DFT results

With r²SCAN, we obtain for InRuO4 [P2/c] (at 300 K) a lattice thermal conductivity κL in the a direction of 13 W m⁻¹ K⁻¹, a lattice thermal conductivity along [010] of 12 W m⁻¹ K⁻¹ and a κph ∥ c of 17 W m⁻¹ K⁻¹.

Calculations on Ba3Ho2Cu2PtO10 [C2/m] (at 600 K) with r²SCAN yield a lattice thermal conductivity κL in the a direction of 2.0 W m⁻¹ K⁻¹, a lattice thermal conductivity along [010] of 2.2 W m⁻¹ K⁻¹ and a κph ∥ c of 2.0 W m⁻¹ K⁻¹.